DFT results

With r2SCAN+rVV10, we obtain for Cs₃Er₂I₉ (P6₃/mmc, no. 194) an E_form of -1.72 eV/atom.

Calculations on Rb₂TmYTe₄ (P2/m, no. 10) with r2SCAN+rVV10 yield an E_form of -1.64 eV/atom.

With r2SCAN+U, we obtain for Gd₂NiPtO₆ (P2₁/c, no. 14) an E_form of -2.44 eV/atom.

With r²SCAN, we obtain for SrMg₁₆Al₁₂ (I4̄3m, no. 217) an E_form of -0.04 eV/atom.

With r²SCAN, we obtain for Am₃Si₆N₁₁ (P4bm, no. 100) an E_form of -1.34 eV/atom.

Calculations on C₁₆H₁₇F₃N₂O₂ (P1̄, no. 2) with r2SCAN+rVV10 yield an E_form of -0.26 eV/atom.

Calculations on SnVF2 (C2/m) with r2SCAN+U+rVV10 yield an E_form of -1.98 eV/atom.

With r2SCAN+rVV10, we obtain for NiSiSe₃ (C2/m, no. 12) an E_form of -0.40 eV/atom.